DFT results

| Formula | Space group | System | Method | Result | measured |
|---|---|---|---|---|---|
| Ni4PtFe | P2/m | - | r²SCAN+rVV10 | electronic DOS in a window of about ±0.4 eV centered on the Fermi energy 0.794 states/eV per atom; spin polarization P close to the Fermi level -65.13 %; max. atomic spin moment m_s 3.280 μ_B | - |
| alpha-quartz germanium oxide | - | Rh_{Ge} center, 16.7% Rh-doped | HSE06 | calculated maximum gap around the Fermi energy 2.559 eV; calculated gap between the highest occupied and lowest unoccupied levels 2.559 eV; total magnetic moment per cell 1 μ_B; max. atomic spin moment m_s 0.560 μ_B | undoped GeO2 (hexagonal, quartz type, P3121): band gap 6.6 eV |